At the hybrid DFT (HSE06) level, the (010) facet of indium aluminum nitride (InAl<sub>2</sub>N<sub>3</sub>) (#9) (4.9 Å film) shows a calculated minimum direct band gap of 1.970 eV.
At the PET-OMat-S (machine-learned potential) level, the (100) facet of palladium selenide (Pd<sub>3</sub>Se) (#63) (11.5 Å film) shows a surface energy σ of 1.2 J/m^2.
According to r2SCAN+D3(BJ)+SOC, Ta3TeI7 (P63mc) has a directionally averaged hole effective mass (harmonic mean) of 1.782 mₑ.
According to AM05, Bi<sub>In</sub><sup>0</sup> in intermetallic MgInBi (#216) (24-atom cell, from the pure elements) (remark: doubtful: it includes the strain energy of another functional's geometry) has a formation enthalpy of 0.5 eV.
At the DFT (r2SCAN) level, Sn substituting for Al in FeCoAl2 (P4/mmm) (1 in 16) shows a density of states within about 0.4 eV of the Fermi energy of 0.632 states/eV per atom, a spin polarization ratio near the Fermi energy of -32.02 %, a total spin magnetic moment of the cell of 1.943 μB and a largest single-site spin moment (m<sub>max</sub>) of 1.209 μB.
At the HSE03 level, the (100) surface of RuCo2CuAl4 (I4/mmm) (3.9 Å film) shows a spin polarization ratio near the Fermi energy of 22.15 % and a largest single-site spin moment (m<sub>max</sub>) of 1.810 μB.
According to DFT (PBEsol), the (10-10) facet of aluminum silicide (Al<sub>5</sub>Si) (#189) (8.4 Å film) has a WF of 4.2 eV.
At the r2SCAN+D3(BJ) level, CdIn15Se16 (P3m1) (remark: doubtful: the moment doesn't fit the electron count, so bands are partly filled on this k-mesh) shows a largest single-site spin moment (m<sub>max</sub>) of 0.039 μB.
At the rev-vdW-DF2 level, Nb4VIr5 (P4/mmm) shows a density of states within about 0.2 eV of the Fermi energy of 0.910 states/eV per atom.
According to optB88-vdW, Pb<sub>Sb</sub> (site 2 of 3) in lanthanum palladium gold antimonide (La<sub>2</sub>Pd<sub>3</sub>AuSb<sub>4</sub>) (#21) (1 in 12) has a density of states within about 0.4 eV of the Fermi energy of 0.407 states/eV per atom.
At the DFT-LDA level, the (100) facet of gallium aluminum arsenide (GaAlAs<sub>2</sub>) (#44) (9.3 Å film) shows a WF of 4.9 eV.
At the hybrid DFT (HSE06) level, the (11-20) facet of intermetallic Cu<sub>6</sub>InSn (#187) (8.1 Å film) (remark: doubtful) shows a WF of 4.1 eV.
According to DFT (r2SCAN), the (101) surface of HfV2Ga4 (I4/mmm) (4.0 Å film) has a WF of 4.7 eV.
According to PET-MAD-S 1.6 (machine-learned potential), the (010) facet of PtPdTe<sub>2</sub>Se<sub>2</sub> (#14) (6.5 Å film) has a surface energy σ of 0.3 J/m^2.
According to r2SCAN+rVV10, intermetallic Fe<sub>8</sub>Pt<sub>6</sub>CoPd (#2) has a largest single-site spin moment (m<sub>max</sub>) of 3.341 μB.
At the r2SCAN+SOC level, the (100) surface of Pt6Ag5 (C2/m) (22.1 Å film) shows a density of states within about 0.2 eV of the Fermi energy of 0.679 states/eV per atom.
At the DFT (r2SCAN) level, Si<sub>Co</sub> in full-Heusler FeCo<sub>2</sub>Ga (1 in 16) shows a length of lattice vector a of 5.694 angstrom, an avg. dopant–NN distance (8 neighbors) of 2.518 angstrom and a volume change per atom of 1.212 %.
At the DFT-LDA level, the (010) facet of intermetallic Hf<sub>2</sub>PtAu (#11) (8.7 Å film) (remark: doubtful: it includes the strain energy of another functional's geometry) shows a surface energy σ of 2.4 J/m^2.
At the DFT (PBEsol) level, the (010) facet of zirconium ruthenium palladium silicide (Zr<sub>2</sub>Ru<sub>3</sub>PdSi<sub>3</sub>) (#38) (10.9 Å film) shows a WF of 3.8 eV.
According to SOGGA, Ti<sub>8</sub>C<sub>3</sub>P<sub>2</sub>N<sub>3</sub> (#164) has a single-crystal elastic constant C33 of 444.0 GPa, a single-crystal elastic constant C44 of 208.4 GPa and a polycrystalline Poisson's ratio ν (Hill average) of 0.226.
At the DFT (PBEsol) level, a film, in (001) orientation, of strontium technetium oxide (Sr<sub>2</sub>TcO<sub>4</sub>) (about 13 Å thick, with Ca for the outermost Sr) shows a WF of 2.8 eV.
At the r2SCAN+SOC level, Pb substituting for Mo in beta-MoGe2 (I4/mmm) (11.1% Pb) shows a density of states within about 0.4 eV of the Fermi energy of 0.302 states/eV per atom.
At the DFT (r2SCAN) level, Zr4CuAu3In4 (P-43m) shows a ΔE<sub>f</sub> of -0.5 eV per atom.
According to HSEsol, the (010) surface of GaAl2AsSb2 (Cm) (4.2 Å film) has a calculated band gap of 2.1 eV.
According to HSEsol, the (010) surface of HgSnS (P21/m) (11.9 Å film) has a calculated band gap of 0.2 eV.
At the rMS-RPBEl level, the (101) facet of strontium nickel silicide (SrNi<sub>2</sub>Si<sub>2</sub>) (#139) (11.2 Å film) shows a density of states within about 0.2 eV of the Fermi energy of 0.611 states/eV per atom.
According to hybrid DFT (HSE06), a film, in (001) orientation, of calcium magnesium sulfide (CaMgS<sub>2</sub>) (about 8 Å thick (on the ordered crystal's own axes), with Mn for the outermost Mg) has an E<sub>vac</sub> − E<sub>CBM</sub> of 2.0 eV.
According to DFT (r2SCAN), the (100) facet of Cs<sub>2</sub>RuO<sub>2</sub>Cl<sub>4</sub> (#139) (3.6 Å film) has an IP of 6.5 eV.
According to mBEEF, a neutral Ni vacancy (site 3 of 4) in PtNi4CuAl6 (P4mm) (24-atom cell, from the pure elements) (remark: doubtful: it includes the strain energy of another functional's geometry) has a formation enthalpy of 1.4 eV.
According to hybrid DFT (HSE06), the (10-10) surface of Ag3Te (P63/mmc) (10.7 Å film) has a calculated band gap of 0.3 eV.
According to hybrid DFT (HSE06), the (10-10) surface of Ti2Cu3Si (P63/mmc) (4.2 Å film) has a density of states within about 0.2 eV of the Fermi energy of 0.358 states/eV per atom and a spin polarization ratio near the Fermi energy of 1.95 %.
At the DFT (PBEsol) level, In<sub>2</sub>AlNAs<sub>2</sub> (#119) shows a min. optical phonon freq. at Γ (imag. as negative) of 59.67 cm⁻¹.